{"formula": "ordered Si0.25Ge0.75", "sg": "R3m, #160", "xc": "DFT-PBEsol", "remark": "without LO-TO splitting", "highest Γ-point phonon frequency [cm-1]": 396}
{"formula": "PbSiAs2", "sg": "I-42d, #122", "xc": "PET-OMAD-S (machine-learned potential)", "remark": "without LO-TO splitting", "highest Γ-point phonon frequency [cm-1]": 392}
{"formula": "B4PAs2Sb", "sg": "Pmm2, #25", "xc": "DFT-PBEsol", "remark": "without LO-TO splitting", "highest Γ-point phonon frequency [cm-1]": 756}
{"formula": "AlB4As5", "sg": "R3m, #160", "xc": "PET-OMat-S (machine-learned potential)", "remark": "without LO-TO splitting", "highest Γ-point phonon frequency [cm-1]": 676}
{"formula": "L12 AgPt3", "case": "-0.8% uniaxial strain along [001]", "xc": "DFT (LDA)", "remark": "without LO-TO splitting", "highest Γ-point phonon frequency [cm-1]": 219}
{"formula": "B2AsN", "sg": "P-4m2, #115", "case": "+1.5% biaxial strain in the (001) plane, other dimensions held", "xc": "DFT-PBEsol", "remark": "without LO-TO splitting", "highest Γ-point phonon frequency [cm-1]": 819}
{"formula": "MoSeTe", "sg": "P-3m1, #164", "xc": "rVV10", "remark": "without LO-TO splitting", "highest Γ-point phonon frequency [cm-1]": 263}
{"formula": "Zn3Be2S4Se", "sg": "I-4m2, #119", "case": "+2.4% shear strain between [100] and [001]", "xc": "DFT-PBEsol", "remark": "without LO-TO splitting", "highest Γ-point phonon frequency [cm-1]": 590}
{"formula": "HfSi2GeSe8", "sg": "Cmm2", "xc": "MACE-MPA-0 (machine-learned potential)", "remark": "without LO-TO splitting", "highest Γ-point phonon frequency [cm-1]": 261}
{"formula": "GaInSbN", "sg": "P4/nmm, #129", "xc": "HISS", "remark": "without LO-TO splitting", "highest Γ-point phonon frequency [cm-1]": 600}
{"formula": "In5AlP6", "sg": "P3m1", "case": "on the lattice of In5AlAs6", "xc": "DFT-r2SCAN", "remark": "without LO-TO splitting", "highest Γ-point phonon frequency [cm-1]": 390}
{"formula": "HfTiBS", "sg": "P63mc", "xc": "MACE-MPA-0 (machine-learned potential)", "remark": "without LO-TO splitting", "highest Γ-point phonon frequency [cm-1]": 434}
{"formula": "In3Ga2P4Sb", "sg": "Cm", "case": "+2.25% shear strain between [100] and [010]", "xc": "DFT-r2SCAN", "remark": "without LO-TO splitting", "highest Γ-point phonon frequency [cm-1]": 356}
{"formula": "SnSeS4", "sg": "P2/m, #10", "case": "at 8 GPa", "xc": "DFT (LDA)", "remark": "without LO-TO splitting", "highest Γ-point phonon frequency [cm-1]": 359}
{"formula": "Pt2RhGe2", "sg": "P-3m1, #164", "xc": "DFT-PBEsol", "remark": "without LO-TO splitting", "highest Γ-point phonon frequency [cm-1]": 238}
{"formula": "Al2ZnSrO5", "sg": "C2, #5", "xc": "DFT-PBEsol", "remark": "without LO-TO splitting", "highest Γ-point phonon frequency [cm-1]": 865}
{"formula": "TlBa2SbO6", "sg": "I4/m, #87", "case": "at 4 GPa", "xc": "DFT-HSE06", "remark": "without LO-TO splitting", "highest Γ-point phonon frequency [cm-1]": 759}
{"formula": "CuRhIrTi", "sg": "F-43m, #216", "xc": "PET-OMAD-S (machine-learned potential)", "remark": "without LO-TO splitting", "highest Γ-point phonon frequency [cm-1]": 221}
{"formula": "MoMn3", "sg": "Immm, #71", "case": "-0.8% biaxial strain in the (001) plane", "xc": "DFT-PBEsol", "remark": "without LO-TO splitting", "highest Γ-point phonon frequency [cm-1]": 298}
{"formula": "Ir4NiSi2", "sg": "R-3m", "case": "+4.5% biaxial strain in the (0001) plane", "xc": "DFT-PBEsol", "remark": "without LO-TO splitting", "highest Γ-point phonon frequency [cm-1]": 404}
{"formula": "ordered MgSe0.25Te0.75", "sg": "R3m, #160", "case": "-1.6% biaxial strain in the (0001) plane", "xc": "DFT-r2SCAN", "remark": "without LO-TO splitting", "highest Γ-point phonon frequency [cm-1]": 314}
{"formula": "CoTa4Si", "sg": "I422, #97", "xc": "DFT-HSE06", "remark": "without LO-TO splitting", "highest Γ-point phonon frequency [cm-1]": 435}
{"formula": "InScRb2Br6", "sg": "R3, #146", "case": "on the lattice of K2ScInBr6", "xc": "DFT-r2SCAN", "remark": "without LO-TO splitting", "highest Γ-point phonon frequency [cm-1]": 226}
{"formula": "Al2CaTe4", "sg": "P4/nbm, #125", "case": "+1% biaxial strain in the (001) plane, other dimensions held", "xc": "DFT-PBEsol", "remark": "without LO-TO splitting", "highest Γ-point phonon frequency [cm-1]": 361}
{"formula": "BeO", "sg": "P42/mnm", "case": "+3% uniaxial strain along [100]", "xc": "DFT-r2SCAN", "remark": "without LO-TO splitting", "highest Γ-point phonon frequency [cm-1]": 989, "measured": "unstrained BeO (bromellite, P63mc): highest zone-centre phonon 1097 cm⁻¹ (Raman)"}
{"formula": "CuAl2-type iron digermanide", "case": "-1.6% uniaxial strain along [001]", "xc": "PET-OMat-S (machine-learned potential)", "remark": "without LO-TO splitting", "highest Γ-point phonon frequency [cm-1]": 304}
{"formula": "AuNiRh4", "sg": "P4/mmm, #123", "xc": "MACE-MPA-0 (machine-learned potential)", "remark": "without LO-TO splitting", "highest Γ-point phonon frequency [cm-1]": 214}
{"formula": "CaLi2I4", "sg": "C2/m, #12", "xc": "PET-OMat-S (machine-learned potential)", "remark": "without LO-TO splitting", "highest Γ-point phonon frequency [cm-1]": 296}
{"formula": "ZrYBa2O6", "sg": "C2/m, #12", "xc": "MACE-MPA-0 (machine-learned potential)", "remark": "without LO-TO splitting", "highest Γ-point phonon frequency [cm-1]": 664}
{"formula": "Rb3VO4", "sg": "I-42m", "case": "on the lattice of K3VO4", "xc": "DFT-PBEsol", "remark": "without LO-TO splitting", "highest Γ-point phonon frequency [cm-1]": 848}
{"formula": "Si6GeCSn4", "sg": "C2, #5", "xc": "DFT-PBEsol", "remark": "without LO-TO splitting", "highest Γ-point phonon frequency [cm-1]": 582}
{"formula": "AlGaIn2As4", "sg": "P-4m2, #115", "case": "on the lattice of In2GaAlSb4", "xc": "DFT-r2SCAN", "remark": "without LO-TO splitting", "highest Γ-point phonon frequency [cm-1]": 284}